Simulation summary

With r2SCAN+U, we obtain for tetragonal MnZnTeO6 (P4_2nm) a largest atomic moment of 2.68 μB, a magnetisation of 0.37 T and a lead of parallel spins over the best other order of 8 meV per magnetic atom.

With r2SCAN, we obtain for Ir3PtSn4 (P21/c) a volume of 20 Å³ per atom.

With HSE06, we obtain for orthorhombic ordered Mg0.2Zn0.8Se (Imm2) a theoretical least direct gap of 2.31 eV.

Calculations on SrCe2O4 (Cmcm) with r2SCAN (remark: the magnetic order is undecided) yield a largest atomic moment of 0.88 μB, a magnetisation of 0.20 T, a size of the spin polarisation at Fermi level of 91 % and a lead of parallel spins over the best other order of 0.5 meV per magnetic atom.

Calculations on trigonal Be11YbSe12 (P31m) with HSE06 yield a theoretical band gap of 2.5 eV.

With r2SCAN, we obtain for a (001) slab of monoclinic CrTlGeSeS3 (P2_1/m) an ionization potential of 4.2 eV.

With PBEsol, we obtain for orthorhombic RhNi2Si6 (Immm) an energy of formation of -0.5 eV per atom.

Calculations on a (201) slab of tetragonal Pt3Ni2 (P4/m) with r2SCAN yield a surface energy of 2.0 J/m².

With r2SCAN+D4, we obtain for trigonal YLu2C (P-3m1) a shear modulus of 39 GPa and a Young's modulus of 97 GPa.

Calculations on a (0001) slab of trigonal Zr5Cs4O12 (P-3m1) with r2SCAN+rVV10 yield a surface energy of 0.3 J/m².

With HSE06, we obtain for tetragonal ordered In0.875Al0.125As (P-42m) a theoretical band gap with spin-orbit coupling of 0.59 eV.

Calculations on a (110) slab of monoclinic ReI3 (P2_1/m) (slab: large) with the study of adsorption in HSE06 (starting from r2SCAN+rVV10's structures) yield an adsorption energy of CO by HSE06 of -0.41 eV.

With r2SCAN, we obtain for rhombohedral CoFe3Ti4 (R-3m) a volume of 13 Å³ per atom.

Calculations on apatite-type Sr5As3O12F with r2SCAN yield a density of 4.51 g/cm³, an energy above competing phases of -21 meV/atom and a cohesive energy of 5.17 eV/atom.

With r2SCAN+rVV10, we obtain for orthorhombic SnGaZnAs3 (Imm2) an energy of formation of -0.3 eV per atom.

Calculations on K14Zn3As6O (R-3) with r2SCAN+rVV10 yield an energy of formation of -0.6 eV per atom.